First-principles data

Crystal & Theory & Remark & Energy relative to the Pca21 structure [meV/atom] \\
\hline
m-hafnium oxide & DFT (LDA) & doubtful: it includes the strain energy of another functional's geometry & -16.87 \\